First-principles data

[r²SCAN] Sn7Os3 [No. 229] (remark: metallic, and in good metals electrons carry most of the heat): Pugh's ductility index (B/G) = 3.57, longitudinal speed of sound = 4.06 km s⁻¹, S-wave velocity VS = 1.83 km s⁻¹, vm = 2.07 km s⁻¹, TD = 223 K, minimal lattice thermal conductivity (k_min) = 0.57 W m-1 K-1